third TS for oxidizing the Si-Sn bond of the SiF3-SnH3 model of SiGeSn with H2O2 in aqueous solution, 3 further explicit waters, etchant at 1 mol/L, multistep oxidation; at this point: Sn-O forms, Si-Sn breaks, O-O breaks and H transfer | B3LYP-D4/C-PCM | Si–Sn distance to the leaving group: 2.680 angstrom | imaginary frequency magnitude: 290 1/cm